According to r2SCAN (VASP, unrelaxed), silicon contacted by amorphous Ti0.50Si0.50 (wide sample 4) with the Si atom at site 7 of plane 1 (first neighbours: 4 Ti, 3 Si) replaced by S has a bulk-to-site segregation energy of -1.41 eV and a ΔΦ_Bn of -0.0817 eV.

According to PET-MAD (a learned potential), a Σ3(112) grain boundary in W with B at interstitial site 1 and substitutional Si at the tight site, in a 2-fold supercell has a ΔE_seg per defect of -0.825 eV, an E_GB of -0.337 J/m² and a volume expansion per unit boundary area of 0.881 Å.

According to a tunnelling model on r2SCAN (VASP, relaxed, force limit: 0.01), As for Si in plane 2 (site 4, with 3 Ti and 3 Si as neighbours) at a contact of amorphous Ti0.50Si0.50 on Si, sample 17 has a log₁₀[ρ_c/(Ω cm²)] of -9.30.

At the BEEF-vdW (Quantum ESPRESSO) level, oxygen on the (0001) face of technetium subjected to +3.6% strain shows an adsorption energy E_ads of O at 1/4 monolayer of -3.66 eV, an E_ads(O) from 1/4 to 1/2 ML of -3.44 eV, an adsorbate-induced work function change at 1/4 ML of 0.15 eV and a perpendicular O vibrational frequency at 1/4 ML of 456 cm⁻¹.

At the r2SCAN (our DFT code, on a learned potential's structure, coarse mesh) level, a Σ3(111) twin boundary in W with B occupying interstitial position 1 shows a ΔE_seg per defect of -2.94 eV and an E_GB of -0.0162 J/m².

According to OrbMol (a learned potential, on PBE0 structures), the GaCl + H3Si–SH insertion reaction has a binding energy E_b of the complex of 19.82 kJ mol⁻¹, an insertion barrier ΔE‡ of 121.29 kJ mol⁻¹ and a ΔE_r of -46.94 kJ mol⁻¹.

At the PET-MAD (a learned potential) level, the O–Si(IV)–O hop of sulfur around site 38 (∠Si–O–Si = 127° and 138°) in model C of amorphous SiO2 shows a site energy difference (final site minus initial site) of 0.450 eV and an activation barrier E_a for the diffusion jump of 0.632 eV.

At the PET-MAD (a learned potential) level, the As jump between two O neighbors of Si⁴⁺ at a thick, +4.0%-strained (001) Si/SiO2 interface (structure F, around site 3, Si-O-Si = 122° and 130°) shows a defect formation energy relative to the atom in c-Si of 4.20 eV and a site energy difference (final site minus initial site) of -1.66 eV.

At the CCSD(T) at the basis limit level, the SiH(SiH3) + H3C–SiH3 insertion reaction shows an insertion barrier ΔE‡ of 38.93 kJ mol⁻¹, a ΔE_r of -223.09 kJ mol⁻¹ and a S–T gap of the attacking species of 64.17 kJ mol⁻¹.

At the PET-MAD (a learned potential) level, a Σ13(320) grain boundary in Mo, second form, with C in hole 1 and C in hole 2 and H in hole 3 shows a ΔE_seg per defect of -1.56 eV, an E_GB of -0.137 J/m² and a volume expansion per unit boundary area of 0.352 Å.

According to LDA (Quantum ESPRESSO, on a learned potential's structure), a Σ11(113) grain boundary in Rh with B at interstitial site 1 and H at interstitial site 2 has a ΔE_seg per defect of -0.47 eV and an E_GB of -0.711 J/m².

According to kinetic Monte Carlo on the mean of r2SCAN and BEEF-vdW, oxygen on Rh(111), after 6 L of O2 at 450 K has an O adatom coverage of 0.34 ML.